tetragonal Nb5Mo [P4/mmm] / PET-OMat-S (machine-learned potential) / volume 17.8 A^3/atom
orthorhombic ZrTiGe2O8 [Immm], at 10 GPa / rev-vdW-DF2+U / volume 10.4 A^3/atom
tetragonal ScNi5Al4 [P4/mmm] / r²SCAN / volume 12.5 A^3/atom
hexagonal NbWRuC [P-6m2] / OFR2 / volume 13.2 A^3/atom